Calculated properties

| formula | method | base-10 logarithm of the gate leakage current density in A·cm⁻² |
|---|---|---|
| threefold F in HfO2, 2 nm on 1.205 nm of SiO2 with a dipole of +0.4 V | HSE06 trap levels in a multiphonon trap-assisted tunnelling and Tsu-Esaki device model | -3.26 |